First-principles data

non-crystalline InGaZnO4, Zn atom (bonded to 4 O and 1 H; to 5 O without the defect; 1.75 Å from the defect) at an O vacancy holding one H (charge -1; as H on metal; the missing O was bonded to 1 In, 1 Ga and 1 Zn; nearest metals In at 1.5 Å, Ga at 1.6 Å, Ga at 2.6 Å, Ga at 3.5 Å and Ga at 3.6 Å) | HSE06 on r²SCAN geometries (remark: such values missed their lab check; a learned potential made the glass; the structure isn't a minimum in HSE06; metals trap two of the electrons, and in HSE06 such forms are almost never as stable as charge +1) | nuclear quadrupole coupling constant C_Q of ⁶⁷Zn: 7.3 MHz